Crystal & Symmetry & Functional & Result \\
\hline
Co7Pd & P-6m2 & DFT (PBEsol) & cell length a 5.017 angstrom; unit cell dimension c 4.027 angstrom \\
CaAg$_{2}$Sn & Pmmn, orthorhombic & DFT (PBEsol) & cell length a 4.885 angstrom; unit-cell parameter b 6.604 angstrom; unit cell dimension c 5.241 angstrom \\